HfMoN2 (space group P-6m2)
functional: PBE
mass per unit volume: 11.55 g/cm^3
average nearest-neighbor distance ⟨dNN⟩: 2.203 Å
lattice parameter a: 3.006 Å
unit-cell edge length c: 5.557 Å
Mo-site bond length averaged over the 6 nearest neighbours: 2.183 Å